Calculated properties

| compound | symmetry | method | remark | calculated Eg (direct) [eV] |
|---|---|---|---|---|
| Tl₂CeTmSe₄ | P2/m | r2SCAN+rVV10 | 4f levels left out | 0.90 |
| Ce₂AgBr₈ | C2/m | hybrid DFT (HSE06) | - | 0.74 |